Q: What does HSE06 on r2SCAN geometries give for an In atom (bonded to 5 O; to 6 O without the defect; 2.55 Å from the defect) at an O vacancy (charge 0; the missing O was bonded to 2 In and 1 Ga; nearest metals Ga at 1.6 Å, In at 1.7 Å, In at 2.5 Å, In at 3.5 Å and In at 3.5 Å) in a-InGaZnO$_{4}$ (cooling rate 270 K/ps) (remark: such values missed their lab check, which had only other elements; a learned potential made the glass)?
A: The ¹¹⁵In C_Q is 286 MHz.